Calculated properties

2H-stannic sulfide [P3̄m1], scheme: MBD-FI, parts: layers
functional: HSE06+TS (on r2SCAN+rVV10's structures)
E_exf (HSE06+TS): 17.1 meV Å⁻²